CaAg2SnSe4 [I222]
functional: r2SCAN+rVV10
energy offset between the first and second valence bands: 1.64 eV

Ti5FeSb3 [P6_3/mcm]
functional: r2SCAN
electric field gradient (EFG) V_zz at iron nuclei: -3.68 ×10²¹ V/m²
electric field gradient asymmetry η at the iron nucleus: 0.00
electric field gradient (EFG) V_zz at antimony nuclei: -7.51 ×10²¹ V/m²
electric field gradient asymmetry η at the antimony nucleus: 0.44
Sb quadrupolar coupling constant C_Q (absolute value): 98.6 MHz
highest nuclear quadrupole resonance frequency of antimony: 28.6 MHz